Computed values

1. thermal ALD of IrSi on Si-terminated IrSi(011) (axes b < a < c) from Ir(EtCp)(cod), then SiH2I2, doses: 10 Pa for 2 s then 100 Pa for 10 s, with 5 s purges, cod: 1,5-cyclooctadiene: a mean-field microkinetic model on RPBE//rev-vdW-DF2 (worse than guessing on published processes) (remark: this model missed its lab check; growth from the precursor alone may be false; the model has no sink for the precursor's carbon, so any that stays limits growth; some by-products' volatility is assumed; no growth of IrSi; that may be false, as this functional puts deposition too far uphill) net Ir gain per ALD cycle at a substrate temperature of 100 °C 0.00 atoms/nm², net Si gain per ALD cycle at a substrate temperature of 100 °C 0.012 atoms/nm²
2. thermal ALD of Ir on Ir(211) from IrCp(CO)2, then HCOOH, doses: 10 Pa for 2 s then 100 Pa for 10 s, with 5 s purges: a mean-field microkinetic model on optB88-vdW//rev-vdW-DF2 (worse than guessing on published processes) (remark: this model missed its lab check; every site acts as a step edge in the model; the precursor already loosens a ligand as it lands; the model has no sink for the precursor's carbon, so any that stays limits growth; no growth of Ir, with solid C favoured; that may be false, as this functional puts deposition too far uphill; not yet steady) net Ir gain per ALD cycle at a substrate temperature of 100 °C 0.11 atoms/nm²